Calculated properties

Formula & Symmetry & System & Theory & Result \\
\hline
Sc-Pt-Zn compound ScPtZn & P$\bar{6}$2m, No. 189 & - & LDA & theoretical electronic band gap 0.00 eV \\
ordered CuZn$_{0.5}$Cd$_{0.5}$VO$_4$ & C2/m, No. 12 & biaxial ε$_∥$ = +4.5%, (001) plane & PBEsol & theoretical electronic band gap 1.31 eV \\
Mn-Co-Pd compound MnCo$_2$Pd & P4mm, No. 99 & at 6 GPa & r2SCAN & net magnetic moment μ 1.95 μ_B/atom \\
BaSrZnO$_2$Br$_2$ & Cm, No. 8 & - & HSE06 & theoretical electronic band gap 5.12 eV \\
Y-Cu-Ag compound Y$_2$CuAg & Amm2, No. 38 & - & PBEsol & atomic volume 22.3 Å^3/atom \\
ordered Y$_2$Hf$_{0.5}$Zr$_{0.5}$N$_3$ & C2/m, No. 12 & biaxial ε$_∥$ = -3.6%, (001) plane & HSE06 & atomic volume 12.7 Å^3/atom \\
CaAuO2 & C2/m & - & SCAN0 & theoretical direct gap E$_g$,dir 3.325 eV \\
potassium hafnium hydride (K$_2$HfH$_6$) & P$\bar{6}$2m, No. 189 & - & LDA & average high-frequency dielectric constant 3.872; long-wavelength refractive index n$_∞$ averaged over polarisation directions 1.968; birefringence (n$_e$ − n$_o$) 0.177 \\
Sc-Co-In compound Sc$_3$CoIn$_2$ & P4/mmm, No. 123 & - & BEEF-vdW & density of states N(E) averaged over approximately E$_F$ ± 0.2 eV 0.491 states/eV per atom; degree of spin polarisation around E$_F$ -4.81 %; G$_H$ 39.90 GPa; modulus of elasticity (Hill average) 101.4 GPa; elastic tensor component C$_{11}$ 123.5 GPa; elastic tensor component C$_{12}$ 31.34 GPa \\
Pb5C2Ge2Sn & R3m & - & LDA & density of states N(E) averaged over approximately E$_F$ ± 0.2 eV 0.417 states/eV per atom \\
Mg-Ti-Pd compound Mg$_2$Ti$_2$Pd & I4/mmm, No. 139 & - & HSE06 & formation energy from the elements -0.07 eV atom⁻¹ \\
potassium lead titanium telluride (K$_2$PbTiTe$_4$) & P2/m, No. 10 & - & SevenNet-0 (machine-learned potential) & bulk modulus B 25 GPa \\